Computed values

| compound | system | theory | remark | E(TS) − E(adsorbed reactants) [eV] | energy of the activated complex with the isolated reactants taken as zero [eV] | reverse barrier height measured from the adsorbed product state [eV] |
|---|---|---|---|---|---|---|
| α-cristobalite SiO2(101) surface with 4.9 single silanol groups/nm² | reaction Ta-O-H* + InMe3 → Ta-O-InMe2* + CH4 (next cycle's ligand exchange; following O-H* + TaCl5 → O-TaCl4* + HCl and then O-TaCl4* + H2O → O-TaCl3(OH)* + HCl and then O-TaCl3(OH)* + H2O → O-TaCl2(OH)2* + HCl and then O-TaCl2(OH)2* + H2O → O-TaCl(OH)3* + HCl and then O-TaCl(OH)3* + H2O → O-Ta(OH)4* + HCl; the grafted Ta is bonded to one O and one OH of the surface), periodic cell with a 1.63 nm² cross section | HSE06-D3(BJ)//r2SCAN+rVV10 | r2SCAN+rVV10 missed its lab check on barriers | 0.33 | -0.68 | 1.47 |